{"compound": "amorphous SiO2 of low density", "system": "reaction Si-O + H2 → Si-H + H-O of one molecule with one Si-O bond, at one 1.61 Å bond picked as typical, with the attacked Si bonded to 4 O, and the leaving O to 2 Si at an angle of 146° to the bond, with the molecule beside it, before it reacts", "method": "r2SCAN+rVV10", "remark": "the glass is a bond-switching model", "interatomic distance from the attacked Si center to the leaving-group O [Å]": 1.61, "Si···H separation of the attacked centre and the guest molecule's attacking atom [Å]": 3.37, "interatomic distance between the reacting molecule's attacking H and the migrating H [Å]": 0.75, "d(O_leaving–H_transferred) [Å]": 3.30}
{"compound": "borophosphosilicate glass (Si28B6P4O75, B:P:Si = 3:2:14)", "system": "reaction Si-O + HCl → Si-Cl + H-O of one molecule with one Si-O bond, at one 1.62 Å bond picked for a low transition state, with the attacked Si bonded to 4 O, and the leaving O to 2 Si at an angle of 137° to the bond, with the molecule beside it, before it reacts", "method": "r2SCAN+rVV10", "remark": "the glass is a bond-switching model", "interatomic distance from the attacked Si center to the leaving-group O [Å]": 1.62, "Si–Cl distance (attacked atom to the molecule's Cl) [Å]": 4.33, "interatomic distance between the reacting molecule's Cl and the migrating H [Å]": 1.33, "d(O_leaving–H_transferred) [Å]": 4.06}
{"compound": "Hf2Si2O5N2 (amorphous)", "system": "reaction Si-O + HBr → Si-Br + H-O of one molecule with one Si-O bond, at one 1.64 Å bond picked for a low transition state, with the attacked Si bonded to 4 O, and the leaving O to 2 Si at an angle of 135° to the bond, in the product", "method": "r2SCAN+rVV10", "remark": "a learned potential made the glass; other bonds change too; the molecule splits at another bond first", "interatomic distance from the attacked Si center to the leaving-group O [Å]": 3.65, "Si–Br distance (attacked atom to the molecule's Br) [Å]": 2.33, "interatomic distance between the reacting molecule's Br and the migrating H [Å]": 2.19, "d(O_leaving–H_transferred) [Å]": 0.98}
{"compound": "CaMgSi2O6 (amorphous)", "system": "reaction Si-O + NH3 → Si-NH2 + H-O of one molecule with one Si-O bond, at one 1.7 Å bond picked for a low transition state, with the attacked Si bonded to 5 O, and the leaving O to 2 Si at an angle of 126° to the bond, with the molecule beside it, before it reacts", "method": "r2SCAN+rVV10", "remark": "a learned potential made the glass; other bonds change too", "interatomic distance from the attacked Si center to the leaving-group O [Å]": 1.71, "Si–N distance (attacked atom to the molecule's N) [Å]": 3.07, "interatomic distance between the reacting molecule's N and the migrating H [Å]": 1.01, "d(O_leaving–H_transferred) [Å]": 3.00}
{"compound": "amorphous phosphosilicate with a 1:8 phosphorus-to-silicon atom ratio (represented by Si32P4O74)", "system": "reaction Si-O + CH3OH → Si-OCH3 + H-O of one molecule with one Si-O bond, at one 1.61 Å bond picked as typical, with the attacked Si bonded to 4 O, and the leaving O to 2 Si at an angle of 162° to the bond, in the product", "method": "r2SCAN+rVV10", "remark": "the glass is a bond-switching model", "interatomic distance from the attacked Si center to the leaving-group O [Å]": 3.18, "Si–O distance (attacked atom to the molecule's O) [Å]": 1.62, "interatomic distance between the reacting molecule's O and the migrating H [Å]": 2.91, "d(O_leaving–H_transferred) [Å]": 0.97}